{"compound": "CdIn", "space_group": "#221", "system": "wavelength: 633, thickness: 10", "method": "GGA-PBEsol", "mean absorption of a small sphere in water from 400 to 700 nm [μm² per μm³]": 2.8, "mean absorption of a small sphere in water from 700 to 1350 nm [μm² per μm³]": 0.6, "mean ε2 of the transitions between bands from 800 to 2500 nm": 59.5}